Computed values

compound, space group, case, theory, remark, electron effective mass [m_e]
AgNa₂VSe₄ (silver sodium vanadium selenide), No. 121, on the lattice of KNa2VSe4, rSCAN, -, 0.68
B4SbAsP2, Pm, -, GLLB-SC, -, 0.31
Ag₂CdSe₃SiTe, No. 8, at 1 GPa, HSE, -, 0.13
Zn2AlNS2, Cmc21, -, r²SCAN, -, 0.23
AsB₂Sb, No. 8, +1% uniaxial strain along [100], r²SCAN, -, 0.28
AgBC4N4, P-43m, -, HSE, -, 2.37
Al₄As₃GaP₂, No. 160, +1.8% shear strain between [11-20] and [0001], AK13, doubtful, 0.47
I₂SSr₂, No. 166, -, LDA (VWN), -, 0.79
Ag2ZnSiO4, C2/m, -, GGA-PBEsol, -, 0.38
Ag2MnSnS4, I-4, -, mBEEF, -, 0.27
NiZrO₃ (nickel zirconium oxide), No. 148, -, r²SCAN, doubtful, 2.63
AlHfMgO₆Sc, No. 146, -, r2SCAN+rVV10, -, 1.93
Br₂I₂OW, No. 1, -, MS-B86bl, -, 0.48
B₄CCl₆O, No. 160, at 1.5 GPa, BEEF-vdW, -, 3.28
C₆H₈Te₄, No. 1, at 4 GPa, HSE06+D3(BJ), -, 0.74
Pb3Ge5Se2Te6, Cm, "+1% uniaxial strain along [100], other dimensions held", GGA-PBEsol, doubtful: the gap is so narrow that the bands may be inverted, 0.22
AgSc₄AlSe₈ (silver scandium aluminum selenide), No. 111, -1.2% uniaxial strain along [100], GGA-PBEsol, -, 2.91
C6H5IN2, P-1, -, optB88-vdW, doubtful, 4.11
C2H8ZnN2O4Te2, P21/c, at 8 GPa, r²SCAN, -, 0.89
Cs₂LiRhF₆ (cesium lithium rhodium fluoride), No. 225, -, MS2, -, 2.43
Cd₄SnSe₅ (cadmium tin selenide), No. 82, -, SCAN+rVV10, -, 1.47
Na₂CaGe (sodium calcium germanide), No. 225, -, OFR2, doubtful: the gap is so narrow that the bands may be inverted, 0.29
NbSI2, C2, -, TASK, doubtful, 0.62
C₃₀H₃₆Br₂N₂O₄, No. 2, at 1.5 GPa, HISS, -, 2.68
C₈H₆IN, No. 2, -, DFT-LDA, -, 3.39
PbHfN₂ (lead hafnium nitride), No. 129, -, vdW-DF-cx, -, 0.21
lithium tetraselenophosphate, No. 31, "-2.4% biaxial strain in the (010) plane, other dimensions held", rMS-RPBEl, doubtful, 0.66
Cs₃H₃MoO₃, No. 146, "+2% uniaxial strain along [1-100], other dimensions held", GGA-PBEsol, -, 1.08
C6Cl2N2S4, P21/c, -, r2SCAN+D4, -, 1.53
PbAg2GeO4, I222, at 8 GPa, HSE, -, 0.65
copper(II) metaarsenite, No. 135, +0.75% biaxial strain in the (110) plane, rev-vdW-DF2, doubtful, 2.32
CsNa₂VO₄ (cesium sodium vanadium oxide), No. 121, -, r²SCAN, -, 1.91